{"formula": "Sc3YZn8", "sg": "P3m1", "xc": "r2SCAN+SOC", "average DOS within approximately ±0.4 eV of the Fermi level [states/eV per atom]": 0.722}
{"formula": "Al3NAsSb", "sg": "Cm", "case": "neutral N vacancy (site 1 of 2), 36-atom cell", "xc": "DFT-HSE06", "average DOS within approximately ±0.4 eV of the Fermi level [states/eV per atom]": 0.129}
{"formula": "La2SeSTe4", "sg": "Amm2", "case": "sheet, 1 layer", "xc": "optB88-vdW", "average DOS within approximately ±0.2 eV of the Fermi level [states/eV per atom]": 0.177}
{"formula": "AlCu3", "sg": "P3m1", "xc": "HISS", "calculated E_g [eV]": 0.00}
{"formula": "ScSe2", "sg": "C2/m", "case": "(001) surface, 15.7-Å-thick slab", "xc": "DFT-r2SCAN", "E_surf [J/m²]": 0.38}
{"formula": "Al5In2P3Sb4", "sg": "R3m", "xc": "DFT (LDA)", "Hill shear modulus [GPa]": 31.59, "VRH Young's modulus [GPa]": 80.93, "elastic constant C11 [GPa]": 107.2, "elastic constant C12 [GPa]": 41.33, "elastic constant C13 [GPa]": 33.52}
{"formula": "Al2RhRu", "sg": "Fm-3m", "xc": "DFT-PBEsol", "volume per atom [Å³/atom]": 13.1}
{"formula": "N2WZr", "sg": "P-6m2", "xc": "GAM", "average DOS within approximately ±0.4 eV of the Fermi level [states/eV per atom]": 0.401}
{"formula": "AlNb2Sb3", "sg": "P-4m2", "case": "neutral interstitial helium (He_i), periodic cell with 24 atoms", "xc": "r2SCAN+SOC", "average DOS within approximately ±0.4 eV of the Fermi level [states/eV per atom]": 0.240}
{"formula": "WMo2S6", "sg": "Cm", "case": "sheet, 1 layer", "xc": "DFT (LDA)", "EA [eV]": 4.54}
{"formula": "C2TaV2", "sg": "R-3m", "case": "manganese atom occupying a vanadium lattice site (Mn_V), site fraction 1/14", "xc": "DFT-PBEsol", "ΔE_sub [eV]": 0.96}
{"formula": "TiNb3C2As2", "sg": "P3m1", "case": "Zr substituting for Ti, 1 in 4", "xc": "DFT-r2SCAN", "ΔE_sub [eV]": -0.04}
{"formula": "Pd2Cu", "sg": "I4/mmm", "case": "Zn substituting for Cu, 1 in 9", "xc": "DFT-HSE06", "remark": "doubtful", "average DOS within approximately ±0.4 eV of the Fermi level [states/eV per atom]": 0.496}
{"formula": "Al2AsBi", "sg": "I-42d", "case": "(110) surface, 4.3-Å-thick slab", "xc": "TPSS", "remark": "doubtful: it includes the strain energy of another functional's geometry", "E_surf [J/m²]": 0.42}
{"formula": "In2Pd", "sg": "I4/mcm", "case": "neutral indium on the palladium site (In_Pd), 24-atom cell, Pd-rich growth conditions", "xc": "DFT (LDA)", "remark": "doubtful: it includes the strain energy of another functional's geometry", "energy of formation [eV]": 1.97}
{"formula": "Mn3Ni8Sc", "sg": "P3m1", "case": "iron atom occupying a manganese lattice site (Fe_Mn) (next to 3 Mn, 12 Ni and 1 Sc), site fraction 1/9", "xc": "DFT-PBEsol", "ΔE_sub [eV]": 0.29}